Calculated properties

PBE0-D3(BJ)/SMD//B3LYP-D4 with no outer waters run on aqueous conversion of [Zr(C4H2O4)(OH)2(H2O)2] (distorted octahedral, singlet, ligand bound by 2 carboxyl O) to [Zr(C4H2O4)(OH)2(H2O)3] (capped trigonal prismatic, singlet, ligand bound by 2 carboxyl O), balanced by liquid water; ligand, in any protonation state: maleate (remark: not checked against measurements) finished: change in standard Gibbs free energy at 25 °C = 23.2 kJ/mol
PBE0-D3(BJ)/SMD//B3LYP-D4 with no outer waters run on aqueous conversion of [Ce(C6H5O3)(H2O)6]²⁺ (dodecahedral, doublet, ligand bound by 1 carbonyl O and 1 phenolic O) to [Ce(C6H5O3)(H2O)7]²⁺ (dodecahedral, doublet, ligand bound by 1 phenolic O), balanced by liquid water; ligand, in any protonation state: maltolate (remark: not checked against measurements) finished: change in standard Gibbs free energy at 25 °C = 19.8 kJ/mol
ωB97M-V/SMD//B3LYP-D4 with no outer waters run on aqueous conversion of [MoOCl2(OH)3]²⁻ (distorted octahedral, doublet) to [MoO2Cl2(OH)]²⁻ (trigonal bipyramidal, doublet), water in the balanced reaction taken as liquid (remark: not checked against measurements) finished: change in standard Gibbs free energy at 25 °C = -9.1 kJ/mol
r2SCAN-D4/SMD//B3LYP-D4 with no outer waters run on the aqueous conversion of [B(C2H3O2)2(OH)(H2O)] (tetrahedral, singlet, ligand bound by 2 carboxyl O) to [B(C2H3O2)2(OH)] (trigonal planar, singlet, ligand bound by 2 carboxyl O), balanced by liquid water; ligand, in any protonation state: acetate (remark: not checked against measurements) finished: change in standard Gibbs free energy at 25 °C = 11.7 kJ/mol
LC-ωPBE-D3(BJ)/SMD//B3LYP-D4 with no outer waters run on aqueous conversion of [TiCl(OH)3(H2O)2]⁻ (distorted octahedral, doublet) to [TiCl(OH)3(H2O)]⁻ (trigonal bipyramidal, doublet), water in the balanced reaction taken as liquid (remark: not checked against measurements) finished: change in standard Gibbs free energy at 25 °C = -16.3 kJ/mol
PBE0-D3(BJ)/SMD//B3LYP-D4 with no outer waters run on aqueous conversion of [Bi(HSO4)(H2O)7]²⁺ (dodecahedral, singlet, ligand bound by 1 sulfuryl O, protonated at sulfuryl O) to [Bi(HSO4)(H2O)6]²⁺ (square antiprismatic, singlet, ligand bound by 2 sulfuryl O, protonated at sulfuryl O), balanced by liquid water; ligand, in any protonation state: sulfate (remark: not checked against measurements) finished: change in standard Gibbs free energy at 25 °C = 8.0 kJ/mol
PBE0-D3(BJ)/SMD//B3LYP-D4 with no outer waters run on aqueous conversion of [Co(C2H7NO)2(H2O)2]³⁺ (octahedral, singlet, ligand bound by 2 alcohol OH and 2 amine N, protonated at coordinated alcohol O ×2) to [Co(C2H7NO)2(H2O)4]³⁺ (octahedral, singlet, ligand bound by 2 amine N, protonated at alcohol O ×2), balanced by liquid water; ligand, in any protonation state: ethanolamine (remark: not checked against measurements) finished: change in standard Gibbs free energy at 25 °C = 35.2 kJ/mol
ωB97M-V/SMD//B3LYP-D4 with no outer waters run on aqueous conversion of [Fe(C2O4)2(H2O)2]²⁻ (octahedral, quintet, ligand bound by 4 carboxyl O) to [Fe(C2O4)2(H2O)3]²⁻ (octahedral, quintet, ligand bound by 3 carboxyl O), balanced by liquid water; ligand, in any protonation state: oxalate (remark: not checked against measurements) finished: change in standard Gibbs free energy at 25 °C = 32.7 kJ/mol
LC-ωPBE-D3(BJ)/SMD//B3LYP-D4 with no outer waters run on aqueous conversion of [MoO2(C2HO4)(C2H2O4)(C2O4)]⁻ (distorted octahedral, singlet, ligand bound by 4 carboxyl O, protonated at carboxyl O ×3) to [MoO2(C2HO4)3]⁻ (octahedral, singlet, ligand bound by 4 carboxyl O, protonated at carboxyl O ×3), balanced by liquid water; ligand, in any protonation state: oxalate (remark: not checked against measurements) finished: change in standard Gibbs free energy at 25 °C = -2.1 kJ/mol
ωB97M-V/SMD//B3LYP-D4 with no outer waters run on aqueous conversion of [Sn(C6H4O7)(H2O)]²⁻ (distorted seesaw, singlet, ligand bound by 1 alcohol O and 2 carboxyl O) to [Sn(C6H4O7)(H2O)]²⁻ (trigonal pyramidal, singlet, ligand bound by 1 alcohol O and 1 carboxyl O), ligand, in any protonation state: citrate (remark: not checked against measurements) finished: change in standard Gibbs free energy at 25 °C = 33.6 kJ/mol
LC-ωPBE-D3(BJ)/SMD//B3LYP-D4 with no outer waters run on aqueous conversion of [Ge(C2O4)2(OH)(H2O)]⁻ (octahedral, singlet, ligand bound by 4 carboxyl O) to [Ge(C2O4)2(OH)]⁻ (trigonal bipyramidal, singlet, ligand bound by 4 carboxyl O), balanced by liquid water; ligand, in any protonation state: oxalate (remark: not checked against measurements) finished: change in standard Gibbs free energy at 25 °C = 6.7 kJ/mol
r2SCAN-D4/SMD//B3LYP-D4 with no outer waters run on aqueous conversion of [Fe(C2H3O2)2(H2O)4] (octahedral, quintet, ligand bound by 2 carboxyl O) to [Fe(C2H3O2)2(H2O)3] (octahedral, quintet, ligand bound by 3 carboxyl O), balanced by liquid water; ligand, in any protonation state: acetate (remark: not checked against measurements) finished: change in standard Gibbs free energy at 25 °C = -0.5 kJ/mol
r2SCAN-D4/SMD//B3LYP-D4 with no outer waters run on aqueous conversion of [Ni(NH2OH)(OH)(H2O)4]⁺ (octahedral, triplet, ligand bound by 1 amine N, protonated at O on N) to [Ni(NH2O)(H2O)4]⁺ (octahedral, triplet, ligand bound by 1 O on N and 1 amine N), balanced by liquid water; ligand, in any protonation state: hydroxylamine (remark: not checked against measurements) finished: change in standard Gibbs free energy at 25 °C = 27.8 kJ/mol
ωB97M-V/SMD//B3LYP-D4 with no outer waters run on aqueous conversion of [Y(C2H7O7P2)(H2O)6]²⁺ (square antiprismatic, singlet, ligand bound by 2 phosphoryl O, protonated at alcohol O and phosphoryl O ×3) to [Y(C2H7O7P2)(H2O)7]²⁺ (dodecahedral, singlet, ligand bound by 1 phosphoryl O, protonated at alcohol O and phosphoryl O ×3), balanced by liquid water; ligand, in any protonation state: 1-hydroxyethane-1,1-diphosphonate (remark: not checked against measurements) finished: change in standard Gibbs free energy at 25 °C = 8.7 kJ/mol
r2SCAN-D4/SMD//B3LYP-D4 with no outer waters run on the aqueous conversion of [Hf(C2H4NO2)(OH)2(H2O)3]⁺ (pentagonal bipyramidal, singlet, ligand bound by 1 amine N and 1 carboxyl O) to [Hf(C2H5NO2)(OH)3(H2O)]⁺ (octahedral, singlet, ligand bound by 2 carboxyl O, protonated at amine N), balanced by liquid water; ligand, in any protonation state: glycinate (remark: not checked against measurements) finished: change in standard Gibbs free energy at 25 °C = 1.0 kJ/mol
PBE0-D3(BJ)/SMD//B3LYP-D4 with no outer waters run on aqueous conversion of [Zn(C2H4NO2)3]⁻ (distorted octahedral, singlet, ligand bound by 3 amine N and 3 carboxyl O) to [Zn(C2H4NO2)3(H2O)]⁻ (octahedral, singlet, ligand bound by 3 amine N and 2 carboxyl O), balanced by liquid water; ligand, in any protonation state: glycinate (remark: not checked against measurements) finished: change in standard Gibbs free energy at 25 °C = 30.5 kJ/mol
PBE0-D3(BJ)/SMD//B3LYP-D4 with no outer waters run on the aqueous conversion of [CaBr(H2O)6]⁺ (capped octahedral, singlet) to [CaBr(H2O)5]⁺ (octahedral, singlet), balanced by liquid water (remark: not checked against measurements) finished: change in standard Gibbs free energy at 25 °C = -2.6 kJ/mol
ωB97M-V/SMD//B3LYP-D4 with no outer waters run on the aqueous conversion of [GaF3(OH)(H2O)]⁻ (trigonal bipyramidal, singlet) to [GaF3(OH)]⁻ (tetrahedral, singlet), balanced by liquid water (remark: not checked against measurements) finished: change in standard Gibbs free energy at 25 °C = -12.7 kJ/mol
ωB97M-V/SMD//B3LYP-D4 with 12 explicit outer waters and a learned potential's vibrations run on aqueous conversion of [Zn(CH2N5)2(OH)(H2O)]⁻ (tetrahedral, singlet, ligand bound by 2 ring N) to [Zn(CH2N5)2(OH)(H2O)2]⁻ (trigonal bipyramidal, singlet, ligand bound by 2 ring N), balanced by liquid water; ligand, in any protonation state: 5-aminotetrazolate (remark: not checked against measurements; unsure by about 10 kJ/mol) finished: change in standard Gibbs free energy at 25 °C = 7.0 kJ/mol
r2SCAN-D4/SMD//B3LYP-D4 with no outer waters run on aqueous conversion of [Sc(C3H3O4)(H2O)5]²⁺ (pentagonal bipyramidal, singlet, ligand bound by 2 carboxyl O, protonated at carboxyl O) to [Sc(C3H3O4)(H2O)4]²⁺ (octahedral, singlet, ligand bound by 2 carboxyl O, protonated at carboxyl O), balanced by liquid water; ligand, in any protonation state: malonate (remark: not checked against measurements) finished: change in standard Gibbs free energy at 25 °C = 12.0 kJ/mol
ωB97M-V/SMD//B3LYP-D4 with 12 explicit outer waters and a learned potential's vibrations run on aqueous conversion of [Cd(C2H8N2)(OH)(H2O)3]⁺ (octahedral, singlet, ligand bound by 2 amine N) to [Cd(C2H8N2)(OH)(H2O)2]⁺ (square pyramidal, singlet, ligand bound by 2 amine N), balanced by liquid water; ligand, in any protonation state: ethylenediamine (remark: not checked against measurements; unsure by about 10 kJ/mol) finished: change in standard Gibbs free energy at 25 °C = 5.0 kJ/mol
r2SCAN-D4/SMD//B3LYP-D4 with no outer waters run on aqueous conversion of [Ba(C6H5O7)(OH)(H2O)6]²⁻ (distorted bicapped square antiprismatic, singlet, ligand bound by 1 alcohol OH and 2 carboxyl O, protonated at coordinated alcohol O) to [Ba(C6H5O7)(OH)(H2O)5]²⁻ (dodecahedral, singlet, ligand bound by 2 carboxyl O, protonated at alcohol O), balanced by liquid water; ligand, in any protonation state: citrate (remark: not checked against measurements) finished: change in standard Gibbs free energy at 25 °C = 12.0 kJ/mol
r2SCAN-D4/SMD//B3LYP-D4 with no outer waters run on aqueous conversion of [Ti(C2O4)3]²⁻ (distorted octahedral, singlet, ligand bound by 6 carboxyl O) to [Ti(C2O4)3(H2O)]²⁻ (capped octahedral, singlet, ligand bound by 6 carboxyl O), balanced by liquid water; ligand, in any protonation state: oxalate (remark: not checked against measurements) finished: change in standard Gibbs free energy at 25 °C = 27.6 kJ/mol
LC-ωPBE-D3(BJ)/SMD//B3LYP-D4 with no outer waters run on aqueous conversion of [Rh(C2H7NO)(H2O)4]³⁺ (octahedral, singlet, ligand bound by 1 alcohol OH and 1 amine N, protonated at coordinated alcohol O) to [Rh(C2H7NO)(H2O)5]³⁺ (octahedral, singlet, ligand bound by 1 amine N, protonated at alcohol O), balanced by liquid water; ligand, in any protonation state: ethanolamine (remark: not checked against measurements; a structure keeps a stray imaginary mode) finished: change in standard Gibbs free energy at 25 °C = 18.9 kJ/mol